First-principles data

[HSE] monoclinic zirconium dioxide, La–vacancy defect pair (La_Zr–Vac_O), charge +2, spin 1/2, on the O site with 3 Zr at a mean 2.09 Å, about C1 symmetry, nucleus: Zr with 7 O at 2.04 to 2.62 Å, 2.62 Å from the atom with the most spin (remark: the isotropic part is numerically unsure by about 3 MHz; the isotropic part lacks core polarization): ⁹¹Zr isotropic hyperfine coupling constant = 2.43 MHz
[DD-PBE0 on HSE06 geometries] m-hafnia, In–Zr defect pair (In_Hf–Zr_Hf), charge 0, spin 1/2, about C1 symmetry, nucleus: Zr with 7 O at 2.02 to 2.27 Å, part of the defect, 3.87 Å from the atom with the most spin (remark: the isotropic part is numerically unsure by about 3 MHz; the isotropic part lacks core polarization): ⁹¹Zr isotropic hyperfine coupling constant = 0.34 MHz
[PBEsol on HSE06 geometries] HfZrO4 in Pc, F on O's site next to Ti on Hf's site, polar orthorhombic phase, Hf and Zr in alternate (001) planes, charge +2, spin 1/2, on the O site with 1 Hf and 2 Zr at a mean 2.11 Å, about C1 symmetry, nucleus: Zr with 7 O at 2.02 to 2.36 Å, 2.36 Å from the atom with the most spin (remark: hardly checked against measurements for such a metal; the isotropic part is numerically unsure by about 3 MHz; the isotropic part lacks core polarization): ⁹¹Zr isotropic hyperfine coupling constant = 3.13 MHz
[DD-PBE0 on HSE06 geometries] ZrSiO4 in I41/amd, vacancy of O next to a vacancy of O, charge -1, spin 1/2, about C2 symmetry, nucleus: Zr with 6 O at 2.23 to 2.32 Å, with the most spin (remark: hardly checked against measurements for such a metal; this charge is never the stable one; much of the isotropic part may be the PAW potential's error; the isotropic part is numerically unsure by about 3 MHz; the orbital term is left out, and may be large; the isotropic part lacks core polarization): ⁹¹Zr isotropic hyperfine coupling constant = 142 MHz
[DD-PBE0 on HSE06 geometries] α-quartz SiO2 in P3221, As on Si's site next to Zr on Si's site, charge 0, spin 1/2, about C1 symmetry, nucleus: Zr with 5 O at 1.92 to 2.84 Å, part of the defect, 3.25 Å from the atom with the most spin (remark: this charge is never the stable one; the isotropic part is numerically unsure by about 3 MHz; the isotropic part lacks core polarization): ⁹¹Zr isotropic hyperfine coupling constant = -0.37 MHz
[PBEsol on HSE06 geometries] hexagonal lanthana in P-3m1, Zr–O defect pair (Zr_La–O_i), charge 0, spin 1/2, about Cs symmetry, nucleus: Zr with 5 O at 2.01 to 2.13 Å, part of the defect, 3.33 Å from the atom with the most spin (remark: this charge is never the stable one; the isotropic part is numerically unsure by about 3 MHz; the isotropic part lacks core polarization): ⁹¹Zr isotropic hyperfine coupling constant = 1.79 MHz
[PBEsol on HSE06 geometries] beta-gallium(III) oxide, Zn–Zr defect pair (Zn_Ga–Zr_Ga), charge +1, spin 1/2, on the Ga site with 4 O at a mean 1.84 Å and the Ga site with 6 O at a mean 2.00 Å, about C1 symmetry, nucleus: Zr with 6 O at 1.97 to 2.21 Å, part of the defect, 4.67 Å from the atom with the most spin (remark: the isotropic part is numerically unsure by about 3 MHz; the isotropic part lacks core polarization): ⁹¹Zr isotropic hyperfine coupling constant = 0.34 MHz
[HSE] wurtzite aluminum nitride, substitutional Zr impurity at the Al site, charge 0, spin 1/2, about Cs symmetry, nucleus: Zr with 5 N at 2.06 to 2.74 Å, part of the defect and with the most spin (remark: hardly checked against measurements for such a metal; much of the isotropic part may be the PAW potential's error; the isotropic part is numerically unsure by about 3 MHz; the orbital term is left out, and may be large; the isotropic part lacks core polarization): ⁹¹Zr isotropic hyperfine coupling constant = 89.3 MHz